[PET-OMat-S (machine-learned potential)] trigonal Al6CoNi2 in P-31m: transverse speed of sound in a polycrystal = 3.098 km/s, elastic Debye temperature = 431.8 K
[MACE-MPA-0 (machine-learned potential)] orthorhombic AlCdInO4 in Imma: transverse speed of sound in a polycrystal = 3.055 km/s, elastic Debye temperature = 438.8 K
[PBE] cubic C3GeSi4 in P-43m: transverse speed of sound in a polycrystal = 5.494 km/s, elastic Debye temperature = 772.0 K
[MACE-MPA-0 (machine-learned potential)] rhombohedral AlCdGa3O8Zn in R3m: transverse speed of sound in a polycrystal = 3.333 km/s, elastic Debye temperature = 498.6 K
[PET-OMat-S (machine-learned potential)] triclinic ordered PdAs1.5P0.5 in P1: transverse speed of sound in a polycrystal = 2.340 km/s, elastic Debye temperature = 288.0 K
[PET-MAD-S 1.6 (machine-learned potential)] monoclinic BaSSe in Cc: transverse speed of sound in a polycrystal = 1.688 km/s, elastic Debye temperature = 178.1 K
[MACE-MPA-0 (machine-learned potential)] Li2MnFeV2O8 in C2/m: transverse speed of sound in a polycrystal = 3.284 km/s, elastic Debye temperature = 479.1 K
[SevenNet-0+D3(BJ) (machine-learned potential)] monoclinic GeO16Si6Sn in C2/m: transverse speed of sound in a polycrystal = 5.712 km/s, elastic Debye temperature = 920.3 K
[PBEsol] Cd4SeS3 in P-43m: transverse speed of sound in a polycrystal = 1.825 km/s, elastic Debye temperature = 207.7 K
[PBEsol] orthorhombic ordered Sn0.25Si0.5Ge0.25 in Fmm2: transverse speed of sound in a polycrystal = 2.808 km/s, elastic Debye temperature = 317.6 K
[PET-OMat-S (machine-learned potential)] rhombohedral CoMgO6Ti2 in R3: transverse speed of sound in a polycrystal = 4.110 km/s, elastic Debye temperature = 623.5 K
[Stillinger-Weber (force field)] monoclinic CdSSe2TeZn3 in Cm: transverse speed of sound in a polycrystal = 2.464 km/s, elastic Debye temperature = 281.5 K
[PET-OMat-S (machine-learned potential)] monoclinic FePSbSc3Y3 in Pm: transverse speed of sound in a polycrystal = 2.707 km/s, elastic Debye temperature = 316.2 K
[PBEsol] orthorhombic As2Mg6PSb in Fmm2: transverse speed of sound in a polycrystal = 2.898 km/s, elastic Debye temperature = 331.3 K
[MACE-MPA-0 (machine-learned potential)] monoclinic Ca4HfS12Zr3 in Pm: transverse speed of sound in a polycrystal = 2.584 km/s, elastic Debye temperature = 306.1 K
[PBE] rhombohedral GeIn4O14Si3 in R-3m: transverse speed of sound in a polycrystal = 3.709 km/s, elastic Debye temperature = 571.3 K